{"formula": "Cs2HgSnTe4", "sg": "I-42m", "xc": "SG4", "remark": "doubtful: it includes the strain energy of another functional's geometry", "heat of formation [eV per atom]": -0.5}
{"formula": "RbGeSbBr6", "sg": "#149", "case": "(11-20) surface, 10.8 Å thin film", "xc": "HSE06", "calculated E_g^dir [eV]": 3.073}
{"formula": "Mg2SiO4", "sg": "#70", "case": "(010) surface, 11.6 Å thin film", "xc": "HSE06", "calculated E_g^dir [eV]": 5.452, "expt.": "bulk Mg2SiO4 (forsterite, Pnma): optical gap = 7.5 eV (single crystal, onset of absorption, possibly excitonic, band gap may be higher, optical transmission)"}
{"formula": "ScSeCl", "sg": "#59", "xc": "PET-MAD-S 1.6+D3(BJ) (machine-learned potential)", "heat of formation [eV per atom]": -2.2}